Computed values

Mo-O bond-breaking step in wet etching of MoO3 (modeled by the MoO2(OH)-OMoO2OH cluster) by liquid water, 1 further explicit water, in pure water, hydrolysis by LC-ωPBE-D3(BJ)/SMD//B3LYP-D4 (remark: this method missed its lab check; the metal has fewer neighbors than in many solids, so may react far more easily than its film; the metal may hold too few waters; ωB97M-V's barriers on metals are below measured ones; forms with a further bridge, which can be much lower, were left out) → activation free energy at 25 °C (largest rise from the reactants or any earlier minimum) 36.8 kJ/mol, log10 of the Eyring rate constant per bond (s⁻¹) in pure water at 25 °C 6.3
hydroxylated α-Al2O3(0001), with 15.3 bridging OH per nm², C atom (in a molecule with no bond to the surface; bonded to 3 C) of intact adsorbed benzaldehyde, coverage 0.73 per nm² by HSE06 ΔSCF on r²SCAN+rVV10 geometries (remark: its lab check passed, but had no case like this; less sure, as electrons probably drifted into a level that the hole pulls down) → binding energy E_b of the carbon 1s level with respect to the vacuum level of the surface without adsorbates (calibrated to one measured line) 289.82 eV
IrAl3 (space group P6_3/mmc), freestanding 0.85-nm-thick (11-20)-oriented thin film, 4 atomic layers, 300 K, current along [1-100] by PBEsol on rescaled r²SCAN geometries (remark: not checked against measurements) → ballistic conductance per unit width 4.74 G₀/nm, ballistic electrical conductance divided by cross-section area 0.430 ×10¹⁵ S/m², (G_bal/A)/(G_bal/A)_bulk 1.63, ratio of electrical conductivity to that of the bulk for a common constant relaxation time 1.39
non-crystalline In-Ga oxide of metal composition In:Ga = 1:2, Ga atom (bonded to 5 O at 1.85 to 2.04 Å), defect-free, quenched sample 7 by LAK on r²SCAN geometries (remark: such values missed their lab check; a learned potential made the glass) → ⁷¹Ga quadrupolar coupling constant C_Q -10.8 MHz
TS of the addition reaction OsO4(g) + GeH4(g) → OsO2(GeH3O)(OH)(g), singlet path by ωB97X-D3(BJ) → H-Ge distance (breaking bond) 1.68 angstrom, Mayer bond index of the breaking H···Ge bond 0.62, forming H–O bond length 1.40 angstrom, Mayer bond order (MBO) of the H–O bond being formed 0.27, forming Ge–O bond length 2.42 angstrom, Mayer bond order (MBO) of the Ge–O bond being formed 0.25
α-cristobalite SiO2(101) surface with 4.9 single silanols/nm², etch step (*CH2)2(*O)SiF + HF(g) + NH3(g) → (*CH2)2SiF2 + *OH + NH3(g) (HF breaking the Si-O back bond, with NH3 as the proton's relay; CH2 in place of two of the site's O neighbours), 1.63 nm² cell by HSE06-D3(BJ)//r²SCAN+rVV10 (remark: r2SCAN+rVV10 missed its lab check on barriers) → E_a (from the adsorbed state) 1.67 eV, E(TS) − E(separated reactants) 0.18 eV, reverse barrier from the adsorbed products 0.62 eV
Ir(hfac)(CO)2/N2H4 thermal ALD process for Ir on Ir(111), doses: 10 Pa for 2 s then 100 Pa for 10 s, with 5 s purges, hfac: hexafluoroacetylacetonate by a mean-field microkinetic model on r²SCAN+rVV10//rev-vdW-DF2 (worse than guessing on published processes) (remark: this model missed its lab check; the model has no sink for the precursor's carbon, so any that stays limits growth; no growth of Ir, with solid C favoured; that may be false, as this functional puts deposition too far uphill) → net GPC (Ir, 100 °C) 0.00 atoms/nm²
Si (space group Fd-3m), Al substituting for Si at an undissociated screw dislocation, Burgers vector 1/2⟨110⟩, line along ⟨110⟩, core structure: glide set, reconstructed with a double period, one defect per 15.4 Å of line by r²SCAN (remark: this method missed its lab check) → binding energy to the dislocation in charge state -1 (positive = attractive) 0.36 eV
step with initial state CF* and final state C* + F* on Rh (100) by RPBE//rev-vdW-DF2 (remark: not checked against measurements) → ΔE_r (each adsorbed species calculated separately) -0.30 eV
clean GaSb (110), reaction Mg (adatom) + Ga (top layer) → Mg (top layer) + Ga (adatom) (incorporation of an adatom), 1.58 nm² cell by r²SCAN+rVV10 → q_Bader(Mg, top layer) 1.49 e
amorphous 1:4:1 indium-gallium-zinc oxide, Ga atom (bonded to 4 O; 2.83 Å from the defect) at an O vacancy (charge +2; the missing O was bonded to 1 In, 2 Ga and 1 Zn; nearest metals In at 2.4 Å, Ga at 2.5 Å, Zn at 2.7 Å, Ga at 2.8 Å and Zn at 3.2 Å) by r²SCAN (remark: such values missed their lab check; a learned potential made the glass; includes a lasting rearrangement of the glass) → ⁷¹Ga quadrupolar coupling constant C_Q 15.9 MHz, quadrupolar asymmetry 0.61
bare (001) surface of monoclinic HfO2, Si atom (bonded to 4 C) of intact adsorbed SiMe4, coverage 0.95 per nm² by HSE06 ΔSCF on r²SCAN+rVV10 geometries (remark: its lab check passed, but had no case like this; the surface is metastable, as it has a lower form) → binding energy E_b of the silicon 2p3/2 level with respect to the vacuum level of the surface without adsorbates (calibrated to one measured line) 105.76 eV
GaAs (space group F-43m), Au substituting for Ga at the As core of the full 60° dislocation, Burgers vector 1/2⟨110⟩, line along ⟨110⟩, glide plane (111), core structure: glide set, with a 5/7 ring and a single period, one defect per 16.0 Å of line by r²SCAN → nearest-neighbor distance of Au at the dislocation core, charge state 0 2.45 angstrom, net atomic charge of Au at the dislocation core from Löwdin population analysis, charge state 0 0.46 e, lowest-energy site to core center distance (q = 0) 2.9 angstrom, excess Voronoi cell volume in the defect-free core at its preferred segregation site (charge state 0) -1.8 %
H2* + I* → HI* + H* on the mixed silicon–titanium-terminated (0001) surface of Ti5Si3 by harmonic transition-state theory on r²SCAN+rVV10//rev-vdW-DF2 (remark: the same calculation in rev-vdW-DF2 missed its lab check on barriers; run without spin, with rev-vdW-DF2's change with spin added; the program warned about an electronic state; the barrier may be too low, as DFT didn't follow the whole path) → log10 of the forward rate constant in s⁻¹ at 200 °C, per site at unit coverages -17.3, log10 of the forward rate constant in s⁻¹ at 300 °C, per site at unit coverages -12.2, log10 of the forward rate constant in s⁻¹ at 400 °C, per site at unit coverages -8.6, lg(k_rev/s⁻¹) at 300 °C, site-normalised, unit coverages -1.9
rock-salt MgO with 1 Cd for Mg in 16 formula units, stress-free, space group Im-3m, pseudocubic axes a ≤ b ≤ c by PBEsol on r²SCAN+rVV10 geometries (remark: not checked against measurements) → average BEC of O along a -2.00 e, mean oxygen dynamical effective charge along the b axis -2.00 e, mean Z*_cc(O) -2.00 e
GaSb (space group F-43m), magnesium on the gallium sublattice at the Ga-core 90° Shockley partial dislocation, Burgers vector 1/6⟨112⟩, line along ⟨110⟩, glide plane (111), core structure: glide set, with the double-period reconstruction, one defect per 17.3 Å of line by HSE06 on r²SCAN geometries (remark: not checked against measurements; includes the potential of a charged line, which depends on the cell; an electronic state is unsure) → +1/-1 charge-state transition energy at the dislocation core, referenced to the bulk valence band edge 0.30 eV
bare Ta(110), ordered monolayer of the thiol C7H8S (R-SH → RS* + ½ H2, R = benzyl), 4.35 molecules per nm², 2 per cell by rev-vdW-DF2 (remark: this kind of calculation missed its lab check; such tilts were far too large; a packing with broken molecules is lower, so the layer may not last) → average chain tilt angle with respect to the surface normal 45.5 °
aqueous cleavage of the Zn-O bond of Zn(OH)(H2O)2-OZn(OH)(H2O)2 (a cluster model of an oxide of In, Ga, Zn or Sn, such as IGZO or ITO) by HF2⁻ with NH4⁺, 3 further explicit waters, etchant at 1 mol/L, its parts already together, a path on which the metal first binds the new group by r²SCAN-D4/SMD//B3LYP-D4 (remark: this method missed its lab check; includes the metal's uptake of water; the metal may hold too few waters; forms with a further bridge, which can be much lower, were left out) → Gibbs free energy of association of the separated reactants into the reactant complex at 25 °C -43.8 kJ/mol, Gibbs free energy of the first transition state (Zn-F bond formation) relative to the separated reactants at 25 °C -31.9 kJ/mol, Gibbs energy of the Zn–O cleavage transition state (TS2) at 25 °C measured from the reactants at infinite separation -20.9 kJ/mol, ΔG of the product complex vs. separated reactants (25 °C) -37.3 kJ/mol
rutile TiO2 (space group P4_2/mnm), point defect Pt_Ti, charge +2, spin 1, about C1 symmetry, nucleus: O with 3 Ti at 1.91 to 2.00 Å, 2.76 Å from the atom with the most spin by HSE → ¹⁷O HFC principal value A_ii (lowest in magnitude) -0.14 MHz, ¹⁷O principal hyperfine coupling constant (middle by magnitude) -1.02 MHz, principal component of A(¹⁷O) with the largest absolute value -5.69 MHz, core correction A_1c to the ¹⁷O Fermi-contact hyperfine coupling 1.65 MHz
amorphous In-Zn oxide (In:Zn = 1:3), O atom (bonded to 4 Zn; 3.88 Å from the defect) at an O vacancy holding two H (charge 0; as two H on metals; the missing O was bonded to 3 In and 1 Zn; nearest metals In at 1.7 Å, Zn at 2.3 Å, In at 2.4 Å, In at 2.7 Å and In at 3.6 Å) by r²SCAN (remark: such values missed their lab check; a learned potential made the glass) → ¹⁷O quadrupolar coupling constant C_Q -2.55 MHz, quadrupolar asymmetry 0.64
ring scission of cyclo[C(CH)CCCHCH]* giving the open chain CHC(C)CHCHC* on Al-terminated Ni2Al3(10-11) by harmonic transition-state theory on optB88-vdW//rev-vdW-DF2 (remark: the same calculation in rev-vdW-DF2 missed its lab check on barriers; the saddle has no imaginary mode on a rigid slab; the barrier may be too low, as DFT didn't follow the whole path) → log10 of the rate constant of the forward reaction in s⁻¹ at 200 °C -0.1, log10 of the rate constant of the forward reaction in s⁻¹ at 300 °C 2.2, log10 of the rate constant of the forward reaction in s⁻¹ at 400 °C 3.8, log10 of the reverse rate coefficient in s⁻¹ at 300 °C 5.2
non-crystalline In-Zn oxide of metal composition In:Zn = 1:1, Zn atom (bonded to 4 O at 1.98 to 2.03 Å), defect-free, quenched sample 5 by r²SCAN with semicore states (remark: such values missed their lab check; a learned potential made the glass) → nuclear quadrupole coupling constant C_Q of ⁶⁷Zn 20.0 MHz
180° domain wall on the (11-20) plane in wurtzite Al0.750Lu0.250N, the armchair inversion boundary, one random arrangement of 240 sites by PBEsol on r²SCAN+rVV10 geometries (remark: not checked against measurements) → DW energy 248 mJ/m², mean domain-wall motion barrier (rigid planar wall, one step) 179 mJ/m²
(0001) β-Si3N4 bearing 6.0 Si-H bonds and 6.0 NH groups per nm², etch step (*N)2(*NH)SiH + HF(g) → (*N)2(*NH)SiF + H2(g) (HF replacing H), 1.50 nm² cell by HSE06-D3(BJ)//r²SCAN+rVV10 with a ωB97M-V cluster correction (remark: not checked against measurements) → energy of adsorption before reaction (negative = favourable) -0.46 eV, reaction energy from separated reactants to separated products -1.52 eV, reaction energy before product desorption (relative to isolated reactants) -1.60 eV, desorption energy of the gas-phase product 0.08 eV
non-crystalline Ga-Zn oxide of metal composition Ga:Zn = 1:2, O atom (neighbours Ga at 1.87 Å (which has 4 O), Zn at 1.89 Å (4 O), Zn at 2.02 Å (4 O)), defect-free, quenched sample 4, rearranged to a lower form, 1 eV broadening, energy scale calibrated to ZnO's measured peak by r²SCAN with half a core hole (remark: such values missed their lab check; a learned potential made the glass) → oxygen K-edge photoabsorption onset (defined by σ reaching 0.25 Mb) 531.91 eV, O K-edge absorption centroid position in the 528–548 eV window 538.69 eV, photon energy of the 1st of 4 absorption maxima at the oxygen K edge 534.4 eV, O K-edge XAS peak position (peak 2 of 4) 536.6 eV, E_peak (O K-edge absorption, peak 3 of 4) 539.8 eV, O K-edge XAS peak position (4th of 4 peaks) 543.4 eV
an O vacancy with added F near the interface of Al2O3 on GaN(0001), 1.1 Å into the amorphous Al2O3 from interface 1, the Ga face, (0001), of GaN against Al2O3 by HSE (remark: one site in one model; one charge is only metastable; includes a wider rearrangement of the stack; this method missed its lab check) → (+1/0) charge transition level above the VBM of GaN 3.48 eV
borophosphosilicate glass (Si28B6P4O75, B:P:Si = 3:2:14), reaction Si-O + CH3OH → Si-OCH3 + H-O of one molecule with one Si-O bond, at one 1.6 Å bond picked as typical, with the attacked Si bonded to 4 O, and the leaving O to 2 Si at an angle of 138° to the bond by rev-vdW-DF2 on r²SCAN+rVV10 geometries (remark: barely checked against measurements; the glass is a bond-switching model; probably about 0.2 eV too low, to judge by coupled cluster on molecules; a higher saddle may lie on the way) → E_TS (vs. free gas + empty glass) 1.76 eV, E_act with respect to the molecule's most favorable state next to the bond 1.45 eV
non-crystalline In-Zn oxide of metal composition In:Zn = 2:1, O atom (bonded to 3 In and 1 Zn; 3.29 Å from the defect) at an O vacancy holding two H (charge +2; as one H on metal and a hydroxyl; the missing O was bonded to 4 In; nearest metals In at 1.9 Å, In at 2.0 Å, In at 2.4 Å, In at 2.6 Å and In at 3.3 Å) by r²SCAN (remark: not checked against measurements; a learned potential made the glass; includes a lasting rearrangement of the glass; without the cell's charged background, about 0.2 eV higher per unit of positive charge; with the core hole its sign may differ) → initial-state ΔBE(O 1s) vs. the O mean in the defect-free film 0.09 eV, initial-state O 1s core-level binding energy shift relative to the same atom in the defect-free structure 0.12 eV
initially bare GaN(10-10), after adsorbing 6.1 HBr per nm², 0.99 nm² cell by rev-vdW-DF2//r²SCAN+rVV10 → surface-modification-induced change in vacuum level relative to the electrostatic potential at the slab center 1.30 eV
reaction Al(CH3)2Cl* → Al(CH3)2* + Cl* on Al-terminated γ-TiAl(110) precovered with 7.3 Br per nm², 1.37 nm² cell by optB88-vdW//rev-vdW-DF2 (remark: the same calculation in rev-vdW-DF2 missed its lab check on clean surfaces' barriers; the surface itself rearranges; the layer has a lower arrangement that the search missed; may include a further rebuilding of the surface) → activation energy (E_a) relative to the adsorbed reactant state 0.55 eV
B1 MgO, point defect Co_i, in the lowest form on its migration path by r²SCAN (remark: a rival form or path lies close; the supercell may bias an open shell's anisotropy; not checked against measurements) → triply degenerate eigenvalue of the elastic dipole tensor (q = +1, E_F = E_v, > 0 for dilatation of the crystal) 23.6 eV
bixbyite In2O3 (space group Ia-3), Mg_In-Mo_In, charge +1, spin 1/2, on the In site with 6 O at a mean 2.18 Å and the In site with 6 O at a mean 2.19 Å, about C1 symmetry, nucleus: In with 6 O at 2.10 to 2.39 Å, 3.39 Å from the atom with the most spin by r²SCAN on HSE06 geometries → NQCC of ¹¹⁵In -97.3 MHz, net spin within the atom's Voronoi cell 0.003 electrons